First-principles data

CSn$_{3}$ (space group R$\bar{3}$m, #166) was studied in BEEF-vdW, where its N(E) within ~0.2 eV of E$_{F}$ equals 0.417 states/eV per atom.
In$_{2}$IrZn (space group P6$_{3}$/mmc, #194) was studied in optB88-vdW, where its N(E) within ~0.2 eV of E$_{F}$ equals 0.232 states/eV per atom.
Within r2SCAN, B$_{4}$P$_{3}$Sb (space group P3m1, #156) (+1% [1$\bar{1}$00] uniaxial strain) is found to have a lowest q = 0 optical phonon frequency ν$_{opt}$ (minus sign if imaginary) of 110.3 cm^-1.
Within r2SCAN, Bi$_{2}$GeSnTe$_{5}$ (space group R3m, #160) (remark: doubtful: it includes the strain energy of another functional's geometry) is found to have a formation energy from the elements of -0.19 eV per atom.
Within rVV10, Cl$_{2}$NbTe$_{2}$ (space group C2/m, #12) is found to have a lowest q = 0 optical phonon frequency ν$_{opt}$ (minus sign if imaginary) of 64.01 cm^-1.
Within HSE03, tetragonal diiron boride is found to have a calculated bandgap of 0.00 eV. Measurements on Fe2B (I4/mcm) find a band gap of 0 eV (a metal, no gap).
AuZr$_{4}$ (space group I4/mmm, #139) was studied in r2SCAN, where its calculated bandgap equals 0.00 eV.
Within r2SCAN, Pb$_{3}$S$_{5}$Sn$_{2}$ (space group Immm, #71) is found to have a unit-cell edge length a of 4.178 Å, a length of lattice vector b of 5.917 Å, a lattice parameter c of 20.91 Å, a density of 6.549 g/cm³ and an average nearest-neighbor distance of 2.927 Å.
Within r2SCAN, Ag$_{2}$Cs$_{2}$SeTe (space group P4mm, #99) is found to have a directionally averaged hole effective mass (harmonic mean) of 0.643 m0.
Within PBEsol, CaSnSe2 (space group R-3m) is found to have an elastic Debye temperature θ$_{D}$ of 272.9 K.
Within PBEsol, Ni$_{2}$O$_{8}$V$_{2}$Zn (space group Cmce, #64) is found to have a volume of 10.5 A^3/atom.
ordered Hf$_{0.5}$Zr$_{0.5}$O$_{2}$ (space group Pmn2$_{1}$, #31) (+1.5% [100] uniaxial strain) was studied in r2SCAN, where its static ε$_{r}$ equals 27.8. Experimentally, Hf0.5Zr0.5O2 (alloy, Pca21) has a static permittivity of 33.66 (at 100 kHz, 12 nm ALD ferroelectric film between TiN electrodes, annealed at 500 °C, from butterfly-shaped voltage sweep, capacitance-voltage).
Within r²SCAN+SOC, ordered YIn$_{1.5}$Al$_{1.5}$ (space group Pmmm, #47) is found to have a volume of 21.8 A^3/atom.
Within PBEsol, Ge₃SSeTe (space group Cm) is found to have a lowest q = 0 optical phonon frequency ν$_{opt}$ (minus sign if imaginary) of 59.61 cm^-1, an orientation-averaged phonon thermal conductivity at room temperature of 1.461 W m⁻¹ K⁻¹ and a κ$_{l}$,avg (300 K, no isotope scattering) of 1.470 W m⁻¹ K⁻¹.
Within PBEsol, Cd3ZnS4 (space group P-43m) (at 1.5 GPa) is found to have a lowest q = 0 optical phonon frequency ν$_{opt}$ (minus sign if imaginary) of 51.61 cm^-1, an orientation-averaged phonon thermal conductivity at room temperature of 9.135 W m⁻¹ K⁻¹ and a κ$_{l}$,avg (300 K, no isotope scattering) of 9.546 W m⁻¹ K⁻¹.
AgSSeY (space group Cmm2, #35) was studied in PET-MAD-S 1.6 (machine-learned potential), where its elastic Debye temperature θ$_{D}$ equals 265.5 K.
AlGa$_{3}$NP$_{3}$ (space group Pmm2, #25) was studied in GW (G₀W₀@HSE06), where its calculated minimum vertical band gap equals 1.862 eV.
ordered In$_{0.2}$Ga$_{0.8}$As (space group R3m, #160) was studied in r2SCAN, where its formation energy from the elements equals -0.42 eV per atom.
Within LDA, AlCaS$_{4}$Tl (space group Cmcm, #63) (remark: doubtful: it includes the strain energy of another functional's geometry) is found to have a formation energy from the elements of -1.11 eV per atom.
Mg$_{5}$N$_{2}$Sb$_{2}$Sr (space group I4/mmm, #139) was studied in PBEsol (remark: doubtful: the gap is so narrow that the bands may be inverted), where its directionally averaged hole effective mass (harmonic mean) equals 0.090 m0.
B19 MoRh ([100]–[001] shear strain: +1.5%) was studied in r2SCAN, where its average nearest-neighbor distance equals 2.686 Å, its shortest Mo–neighbor distance in the first coordination shell equals 2.684 Å and its longest Mo–X distance (X = first-shell neighbor) equals 2.822 Å.
AsRuSe (space group P2$_{1}$/c, #14) (at the lattice parameters of FeAsSe) was studied in PBEsol (remark: without LO-TO splitting), where its highest-frequency Γ mode without LO–TO splitting equals 381 cm^-1.
Within MS2, titanium monosilicide (space group P4/mmm, #123) is found to have a calculated bandgap of 0.00 eV. Measurements on TiSi (Pnma) find a band gap of 0 eV (metallic, no gap).
Sb2SnSe5 (space group P1) was studied in PET-OMAD-S+D3(BJ) (machine-learned potential) (remark: without LO-TO splitting), where its highest-frequency Γ mode without LO–TO splitting equals 245 cm^-1.
zinc silicate phase III ([001]–[010] shear strain: +3%) was studied in PBEsol (remark: without LO-TO splitting), where its highest-frequency Γ mode without LO–TO splitting equals 998 cm^-1.
Within r2SCAN, ordered Ti$_{0.75}$Hf$_{0.25}$ (space group P6$_{3}$/mmc, #194) is found to have a volume of 18.6 A^3/atom.
PbSiO3 (space group Pm-3m) (-3% biaxial strain in the (001) plane) was studied in r2SCAN, where its strain energy per atom equals 17.33 meV/atom and its average of the two in-plane principal stresses (tension taken as positive) equals -9.544 GPa.
CdLiPTe$_{4}$ (space group I$\bar{4}$, #82) (-0.8% [110] uniaxial strain) was studied in HSE06, where its volume equals 34.2 A^3/atom.
YRuCu (space group Imma) (-1% biaxial strain in the (001) plane) was studied in PBEsol, where its N(E) within ~0.2 eV of E$_{F}$ equals 0.594 states/eV per atom, its strain energy per atom equals 2.081 meV/atom and its average of the two in-plane principal stresses (tension taken as positive) equals -2.109 GPa.
HfIr$_{2}$Zn (space group Fm$\bar{3}$m, #225) was studied in HSE06, where its volume equals 15.4 A^3/atom.
Within r²SCAN+D3(BJ), α-oxygen (O) (under 4.5 GPa) is found to have a lowest q = 0 optical phonon frequency ν$_{opt}$ (minus sign if imaginary) of 208.2 cm^-1.
GaIn$_{3}$Se$_{3}$Te (space group Pm, #6) was studied in EV93 (remark: doubtful), where its electron effective mass equals 0.30 m0.